Computed values

r2SCAN predicts that an O atom (bonded to 2 In and 2 Zn; 2.90 Å from the defect) at an O vacancy (charge 0; the missing O was bonded to 2 In and 1 Zn; nearest metals In at 1.6 Å, In at 1.7 Å, Zn at 2.2 Å, Ga at 3.2 Å and Zn at 3.3 Å) in amorphous InGaZnO4 of low density (5.24 g/cm³) (remark: such values missed their lab check; a learned potential made the glass) has a ¹⁷O quadrupole coupling C_Q (eQV_zz/h) of -1.67 MHz and an electric-field-gradient (EFG) asymmetry η of 0.52.
RPBE//rev-vdW-DF2 predicts that the reaction 9/13 Al3Ta(s) + Al(CH3)3(g) → 10/13 Al4C3(s) + 9/13 TaC(s) + 9/2 H2(g) (remark: this method missed its lab check, putting depositions too far uphill) has a ΔE_rxn (electronic) of 1.38 eV, a reaction free energy ΔG(T = 200 °C, pi = 1 bar for each gas) of -0.84 eV, a reaction free energy ΔG(T = 300 °C, pi = 1 bar for each gas) of -1.13 eV and a reaction free energy ΔG(T = 400 °C, pi = 1 bar for each gas) of -1.44 eV.
r2SCAN on r2SCAN+rVV10 geometries gives the adsorbed product of the step O-H* + O-W(NtBu)2(NMe2)* → (O)2W(NtBu)2* + HNMe2 (earlier: W(NtBu)2(NMe2)2 binds at O-H and loses NMe2 as HNMe2) on a-SiO2 (4.1 OH/nm²) (areal coverage of 0.69 per square nanometer) (remark: one small patch, and a learned potential made the glass; the surface is metastable, as it has a lower form; the product may have lower forms) a vacuum-level shift upon adsorption (vs. the adsorbate-free surface) of -0.39 eV.
HSE06-D3(BJ)//r2SCAN+rVV10 predicts that the reaction Si-H* + SiH2Cl2 → Si-SiH2Cl* + HCl (ligand exchange on a hydrogen-ended surface) on H:Si0.5Ge0.5(100)-2×1 (two H per dimer, one on each atom) (1.22 nm² slab cell) (remark: not checked against measurements; one random arrangement of the alloy) has a binding energy before reaction (negative if bound) of -0.43 eV, an energy of reaction between isolated reactants and isolated products of 0.43 eV, a reaction energy from separated reactants to adsorbed products, before desorption of 0.21 eV and a ΔE_des of the gaseous product of 0.22 eV.